Calculated properties

## In0.125Ga0.875As/Ge on GaAs(110)
HSE06 with spin–orbit coupling results
band offset VBM(In0.125Ga0.875As) − VBM(Ge): -0.499 eV
calculated bandgap of In0.125Ga0.875As: 1.108 eV
calculated bandgap of Ge: 0.711 eV

## junction between KTaO3 and Sr0.5Pb0.5HfO3, strained to Sr0.5Pb0.5HfO3 (001)
a dielectric-dependent hybrid with spin–orbit coupling results
band offset VBM(KTaO3) − VBM(Sr0.5Pb0.5HfO3): -0.740 eV
calculated bandgap of KTaO3: 3.545 eV
calculated bandgap of Sr0.5Pb0.5HfO3: 4.271 eV

## junction between BiScO3 and BaGeO3, strained to BiScO3 (001)
a dielectric-dependent hybrid with spin–orbit coupling results
band offset VBM(BiScO3) − VBM(BaGeO3): 0.757 eV
calculated bandgap of BiScO3: 3.488 eV
calculated bandgap of BaGeO3: 1.899 eV

## junction between β-Al1.25In0.5Ga0.25O3 and β-Al0.5Ga1.5O3, strained to β-Al0.5Ga1.5O3 (−201)
a dielectric-dependent hybrid with spin–orbit coupling results
remark: this method failed a lab check: barrier for holes
band offset VBM(β-Al1.25In0.5Ga0.25O3) − VBM(β-Al0.5Ga1.5O3): 0.174 eV

## β-Al1.25Ga0.75O3/β-Al0.25In0.5Ga1.25O3 on β-Ga2O3(010)
a dielectric-dependent hybrid with spin–orbit coupling results
remark: this method failed a lab check: barrier for holes
band offset VBM(β-Al1.25Ga0.75O3) − VBM(β-Al0.25In0.5Ga1.25O3): -0.212 eV

## junction between Sr0.5Pb0.5SnO3 and Sr0.5Ca0.5Hf0.25Ti0.75O3, strained to NdScO3 (001)
a dielectric-dependent hybrid with spin–orbit coupling results
band offset VBM(Sr0.5Pb0.5SnO3) − VBM(Sr0.5Ca0.5Hf0.25Ti0.75O3): 0.518 eV
calculated bandgap of Sr0.5Pb0.5SnO3: 3.345 eV
calculated bandgap of Sr0.5Ca0.5Hf0.25Ti0.75O3: 3.839 eV

## junction between Si0.125Ge0.875 and In0.125Ga0.875As0.875P0.125, strained to GaAs (110)
HSE06 with spin–orbit coupling results
band offset VBM(Si0.125Ge0.875) − VBM(In0.125Ga0.875As0.875P0.125): 0.492 eV
calculated bandgap of Si0.125Ge0.875: 0.764 eV
calculated bandgap of In0.125Ga0.875As0.875P0.125: 1.231 eV

## junction between La0.5Bi0.5ScO3 and BaTiO3, strained to Ca0.5Pb0.5Zr0.75Ti0.25O3 (001)
a dielectric-dependent hybrid with spin–orbit coupling results
band offset VBM(La0.5Bi0.5ScO3) − VBM(BaTiO3): 0.636 eV
calculated bandgap of La0.5Bi0.5ScO3: 3.833 eV
calculated bandgap of BaTiO3: 3.146 eV

## junction between CaHf0.75Ti0.25O3 and KNbO3, strained to CaHf0.75Ti0.25O3 (001)
a dielectric-dependent hybrid with spin–orbit coupling results
band offset VBM(CaHf0.75Ti0.25O3) − VBM(KNbO3): -0.310 eV
calculated bandgap of CaHf0.75Ti0.25O3: 5.063 eV
calculated bandgap of KNbO3: 2.941 eV

## junction between LaAl0.25Sc0.75O3 and Ba0.5Ca0.5HfO3, strained to Ba0.5Ca0.5HfO3 (001)
a dielectric-dependent hybrid with spin–orbit coupling results
band offset VBM(LaAl0.25Sc0.75O3) − VBM(Ba0.5Ca0.5HfO3): 0.592 eV
calculated bandgap of LaAl0.25Sc0.75O3: 6.193 eV
calculated bandgap of Ba0.5Ca0.5HfO3: 6.051 eV

## junction between CaHf0.75Ti0.25O3 and KNbO3, strained to SrTiO3 (001)
a dielectric-dependent hybrid with spin–orbit coupling results
band offset VBM(CaHf0.75Ti0.25O3) − VBM(KNbO3): -0.167 eV
calculated bandgap of CaHf0.75Ti0.25O3: 5.098 eV
calculated bandgap of KNbO3: 2.983 eV

## junction between Si0.09375Ge0.90625 and In0.4375Al0.5625P, strained to Ge (110)
HSE06 with spin–orbit coupling results
band offset VBM(Si0.09375Ge0.90625) − VBM(In0.4375Al0.5625P): 1.345 eV
calculated bandgap of Si0.09375Ge0.90625: 0.749 eV
calculated bandgap of In0.4375Al0.5625P: 2.196 eV

## junction between LaAl0.25Y0.75O3 and LaSc0.25In0.75O3, strained to LaSc0.25In0.75O3 (001)
a dielectric-dependent hybrid with spin–orbit coupling results
band offset VBM(LaAl0.25Y0.75O3) − VBM(LaSc0.25In0.75O3): -0.096 eV
calculated bandgap of LaAl0.25Y0.75O3: 6.608 eV
calculated bandgap of LaSc0.25In0.75O3: 5.433 eV

## junction between LaScO3 and KTaO3, strained to KTaO3 (001)
a dielectric-dependent hybrid with spin–orbit coupling results
band offset VBM(LaScO3) − VBM(KTaO3): 0.128 eV
calculated bandgap of LaScO3: 6.200 eV
calculated bandgap of KTaO3: 3.775 eV

## Na0.5Ag0.5NbO3/NaTaO3 on SrTiO3(001)
a dielectric-dependent hybrid with spin–orbit coupling results
band offset VBM(Na0.5Ag0.5NbO3) − VBM(NaTaO3): 1.028 eV
calculated bandgap of Na0.5Ag0.5NbO3: 2.487 eV
calculated bandgap of NaTaO3: 4.452 eV

## junction between LaSc0.75Y0.25O3 and CaZrO3, strained to SrZr0.25Sn0.75O3 (001)
a dielectric-dependent hybrid with spin–orbit coupling results
band offset VBM(LaSc0.75Y0.25O3) − VBM(CaZrO3): 0.439 eV
calculated bandgap of LaSc0.75Y0.25O3: 6.306 eV
calculated bandgap of CaZrO3: 6.067 eV

## junction between LaGaO3 and AgTaO3, strained to AgTaO3 (001)
a dielectric-dependent hybrid with spin–orbit coupling results
band offset VBM(LaGaO3) − VBM(AgTaO3): -0.632 eV
calculated bandgap of LaGaO3: 5.692 eV
calculated bandgap of AgTaO3: 3.324 eV

## junction between Cd0.875Mg0.125Se0.25Te0.75 and InSb, strained to InSb (110)
HSE06 with spin–orbit coupling results
band offset VBM(Cd0.875Mg0.125Se0.25Te0.75) − VBM(InSb): -0.857 eV
calculated bandgap of Cd0.875Mg0.125Se0.25Te0.75: 1.203 eV
calculated bandgap of InSb: 0.077 eV

## junction between In0.5Ga0.5As0.75P0.25 and Zn0.125Cd0.875S, strained to MgS0.625Se0.375 (110)
HSE06 with spin–orbit coupling results
band offset VBM(In0.5Ga0.5As0.75P0.25) − VBM(Zn0.125Cd0.875S): 1.380 eV
calculated bandgap of In0.5Ga0.5As0.75P0.25: 1.005 eV
calculated bandgap of Zn0.125Cd0.875S: 2.191 eV

## junction between In0.125Ga0.875As0.75Sb0.25 and MgS0.5625Te0.4375, strained to InP (110)
HSE06 with spin–orbit coupling results
band offset VBM(In0.125Ga0.875As0.75Sb0.25) − VBM(MgS0.5625Te0.4375): 1.298 eV
calculated bandgap of In0.125Ga0.875As0.75Sb0.25: 0.490 eV
calculated bandgap of MgS0.5625Te0.4375: 2.817 eV

## junction between InAs0.75P0.25 and CdS0.125Se0.875, strained to GaSb (110)
HSE06 with spin–orbit coupling results
band offset VBM(InAs0.75P0.25) − VBM(CdS0.125Se0.875): 0.792 eV
calculated bandgap of InAs0.75P0.25: 0.391 eV
calculated bandgap of CdS0.125Se0.875: 1.422 eV

## SrHfO3/LaInO3 on SrHfO3(001)
a dielectric-dependent hybrid with spin–orbit coupling results
band offset VBM(SrHfO3) − VBM(LaInO3): -0.635 eV
calculated bandgap of SrHfO3: 6.437 eV
calculated bandgap of LaInO3: 4.844 eV

## β-Al0.5In0.25Ga1.25O3/β-Al0.75In0.5Ga0.75O3 on β-Al0.75In0.5Ga0.75O3(−201)
a dielectric-dependent hybrid with spin–orbit coupling results
remark: this method failed a lab check: barrier for holes
band offset VBM(β-Al0.5In0.25Ga1.25O3) − VBM(β-Al0.75In0.5Ga0.75O3): -0.070 eV

## GaAs/Si0.125Ge0.875 on Ge(110)
HSE06 with spin–orbit coupling results
band offset VBM(GaAs) − VBM(Si0.125Ge0.875): -0.501 eV
calculated bandgap of GaAs: 1.306 eV
calculated bandgap of Si0.125Ge0.875: 0.767 eV

## junction between Cd0.125Zn0.875O and Mg0.1875Cd0.125Zn0.6875O, strained to Cd0.125Zn0.875O (0001)
HSE06 with spin–orbit coupling results
remark: this method failed a lab check: barrier for holes
band offset VBM(Cd0.125Zn0.875O) − VBM(Mg0.1875Cd0.125Zn0.6875O): 0.158 eV

## junction between β-AlIn0.5Ga0.5O3 and β-Ga2O3, strained to β-Ga2O3 (010)
a dielectric-dependent hybrid with spin–orbit coupling results
remark: this method failed a lab check: barrier for holes
band offset VBM(β-AlIn0.5Ga0.5O3) − VBM(β-Ga2O3): -0.036 eV

## Ba0.5Pb0.5TiO3/LaAl0.25Sc0.75O3 on LaAl0.25Sc0.75O3(001)
a dielectric-dependent hybrid with spin–orbit coupling results
band offset VBM(Ba0.5Pb0.5TiO3) − VBM(LaAl0.25Sc0.75O3): 0.835 eV
calculated bandgap of Ba0.5Pb0.5TiO3: 2.583 eV
calculated bandgap of LaAl0.25Sc0.75O3: 6.285 eV

## K0.5Na0.5NbO3/LaScO3 on K0.5Na0.5NbO3(001)
a dielectric-dependent hybrid with spin–orbit coupling results
band offset VBM(K0.5Na0.5NbO3) − VBM(LaScO3): -0.040 eV
calculated bandgap of K0.5Na0.5NbO3: 3.067 eV
calculated bandgap of LaScO3: 6.213 eV

## Ba0.5Pb0.5Zr0.5Sn0.5O3/PbZrO3 on Ba0.5Pb0.5Zr0.5Sn0.5O3(001)
a dielectric-dependent hybrid with spin–orbit coupling results
band offset VBM(Ba0.5Pb0.5Zr0.5Sn0.5O3) − VBM(PbZrO3): -0.568 eV
calculated bandgap of Ba0.5Pb0.5Zr0.5Sn0.5O3: 4.588 eV
calculated bandgap of PbZrO3: 3.485 eV

## junction between Ba0.5Sr0.5Hf0.5Sn0.5O3 and SrZrO3, strained to SrZrO3 (001)
a dielectric-dependent hybrid with spin–orbit coupling results
band offset VBM(Ba0.5Sr0.5Hf0.5Sn0.5O3) − VBM(SrZrO3): -0.065 eV
calculated bandgap of Ba0.5Sr0.5Hf0.5Sn0.5O3: 6.615 eV
calculated bandgap of SrZrO3: 5.925 eV

## Sr0.5Pb0.5HfO3/LaScO3 on LaScO3(001)
a dielectric-dependent hybrid with spin–orbit coupling results
band offset VBM(Sr0.5Pb0.5HfO3) − VBM(LaScO3): 0.801 eV
calculated bandgap of Sr0.5Pb0.5HfO3: 4.179 eV
calculated bandgap of LaScO3: 6.168 eV

## junction between Ca0.5Pb0.5GeO3 and LaAlO3, strained to Ca0.5Pb0.5GeO3 (001)
a dielectric-dependent hybrid with spin–orbit coupling results
band offset VBM(Ca0.5Pb0.5GeO3) − VBM(LaAlO3): 1.179 eV
calculated bandgap of Ca0.5Pb0.5GeO3: 1.842 eV
calculated bandgap of LaAlO3: 5.633 eV